Calculated properties

PET-OMat-S (machine-learned potential) gives LaSi2NbO8 (No. 119) (biaxial ε_∥ = +2.25%, (001) plane) a volume of 12.6 Å³ per atom.
WC predicts that NiRu2 (I4/mmm) has a density of states within about 0.2 eV of the Fermi energy of 1.205 states/eV per atom and an average Fermi velocity of 3.813 10⁵ m/s.
PBEsol gives Zn7S5Se2 (No. 160) a hole eff. mass (directional harmonic avg.) of 0.385 m_e.
HSE06 predicts that AgPS3 (No. 12) has a calculated band gap E_g of 2.33 eV.
HSE06 gives Bi2O2S (No. 139) (using the Bi2O2Se cell parameters) a calculated minimum vertical band gap of 2.089 eV.
MACE-MPA-0 (machine-learned potential) gives Sr2HfTaO6 (No. 124) a volume of 13.7 Å³ per atom.
LDA gives BiFeO3 (No. 161) (biaxial ε_∥ = +1%, (10-10) plane) a net magnetization of 0.54 μB/atom. In the lab, BiFeO3 (perovskite) shows a saturation moment per atom of 0.01 μB (in a saturating field, 5 K, weak ferromagnetism of canted antiferromagnet, epitaxial film, SQUID magnetometry).
PBEsol predicts that Ba2ScNbO6 (No. 123) has a calculated density of 6.122 g/cm^3, a mean nearest-neighbour distance of 2.161 Å, a unit cell dimension a of 4.090 Å, a length of lattice vector c of 8.246 Å and an average Sc-site bond length (6 nearest neighbors) of 2.092 Å.
MACE-MPA-0 (machine-learned potential) predicts that NbIr6Ge6 (P6/mmm) has a volume of 15.8 Å³ per atom.
PBE gives CsRb3F2Br2 (No. 139) a calculated density of 3.308 g/cm^3, a mean nearest-neighbour distance of 3.292 Å, a unit cell dimension a of 6.583 Å, a length of lattice vector c of 13.61 Å and an average F-site bond length (6 nearest neighbors) of 3.328 Å.
PBE+U predicts that Li2FeMn3O8 (R-3m) has a unit cell dimension a of 5.933 Å and a length of lattice vector c of 14.51 Å.
PBEsol predicts that PbSb2O6-type CaSb2O6 (P-31m) has an average electron effective mass of 0.39 m_e.
r2SCAN predicts that Ge7C (No. 156) (biaxial ε_∥ = +1.6%, (0001) plane) (remark: doubtful: the k-mesh, or the interpolation on it, may be too coarse) has a density of states within about 0.2 eV of the Fermi energy of 0.065 states/eV per atom.
r2SCAN gives chalcopyrite ZnSnAs2 (I-42d) a unit cell dimension a of 5.864 Å, a length of lattice vector c of 11.77 Å, a calculated density of 5.481 g/cm^3 and a mean nearest-neighbour distance of 2.505 Å. In experiments on it, a = 5.851, c = 11.704 Å (chalcopyrite, 298 K) and the density is 5.53 g/cm³ (298 K, pycnometry).
PBEsol predicts that PbSrPt2O6 (No. 187) has an E_f of -1.12 eV atom⁻¹.
PBE+D4 gives Cd5ZnS3Se3 (No. 156) (biaxial ε_∥ = +0.5%, (0001) plane) an E_strain of 0.352 meV/atom and a mean in-plane stress σ_∥ (positive = tensile) of 0.405 GPa.
PBEsol gives In2GaSb3 (P3m1) an E_f of -0.07 eV atom⁻¹.
LDA gives LiBS2 (P3m1) (-2% uniaxial strain along [0001]) (remark: doubtful: the k-points may have missed a band edge, or a crossing of bands) an average electron effective mass of 0.40 m_e.
WC gives LuGa2AlS6 (No. 146) a hole eff. mass (directional harmonic avg.) of 1.070 m_e.
SevenNet-0 (machine-learned potential) gives Ca2SbPSe6 (No. 225) (remark: without LO-TO splitting) an ω_max(Γ) of 253 cm⁻¹.
MACE-MPA-0 (machine-learned potential) predicts that MoNb2N3 (P-3m1) (remark: doubtful: it relaxed to a cell whose proportions differ from the given one's by over 8%) has an E_f of -0.65 eV atom⁻¹.
r2SCAN predicts that ZrMo2IrSi4 (No. 6) has a density of states within about 0.2 eV of the Fermi energy of 0.496 states/eV per atom, a spin polarisation of the electronic states near the Fermi level of -12.15 % and a largest local spin magnetic moment μ_spin of 0.562 Bohr magnetons.
PBEsol gives InGa2AlO6 (R3) (+2% uniaxial strain along [0001], other dimensions held) a calculated band gap E_g of 2.22 eV.
CHGNet 0.3.0 (machine-learned potential) predicts that Y3AlO6 (No. 146) (biaxial ε_∥ = +1.6%, (0001) plane) has an E_strain of 5.677 meV/atom and a mean in-plane stress σ_∥ (positive = tensile) of 4.445 GPa.